At the r²SCAN level, orthorhombic ordered In₀.₇₅Al₀.₂₅Sb [Pmm2] shows a theoretical direct band gap of 0.245 eV.
According to HSE06@PBE, monoclinic Zn₃S₂Se [Cm] has a theoretical direct band gap of 2.792 eV.
According to HSE06@PBE, 19H-SiC [P3m1] (+0.5% biaxial strain in the (10-10) plane) has a theoretical direct band gap of 4.145 eV. As measured, unstrained SiC (cubic, F-43m) has a smallest direct gap of 6.0 eV (300 K).
At the HSE06@PBE level, orthorhombic PbTe (lead monotelluride) [Cmcm] shows a theoretical direct band gap of 1.324 eV. In experiments on PbTe (rocksalt, Fm-3m), the smallest direct gap is 0.32 eV (300 K).
According to PBEsol+D3(BJ), LiCuS2 [Pnnm] has a theoretical direct band gap of 0.906 eV.
According to GGA-PBE, Cs2Au2Br3Cl3 [Fmm2] (-3.6% biaxial strain in the (100) plane) has a theoretical direct band gap of 0.513 eV.
According to r²SCAN, trigonal Mg₄As₂O₉ [P-3] (at 4 GPa) has a theoretical direct band gap of 2.083 eV.
At the PBE0@PBE level, Mo2S3Se [P21/m] (+1.5% uniaxial strain along [010]) shows a theoretical direct band gap of 2.506 eV.
At the HSE level, YAl3N4 [P3m1] shows a theoretical direct band gap of 3.770 eV.
According to HSEsol, KLaHf2O6 [Amm2] has a theoretical direct band gap of 5.286 eV.
According to HSE06@PBE, monoclinic In₂GaAl₂P₅ [Cm] (-1% biaxial strain in the (010) plane) has a theoretical direct band gap of 2.370 eV.
At the PBE+D3(BJ)-ATM level, rutile germanium oxide (+0.5% biaxial strain in the (001) plane) shows a theoretical direct band gap of 1.343 eV. Experiment gives unstrained GeO2 (rutile, P42/mnm) a band gap of 4.68 eV.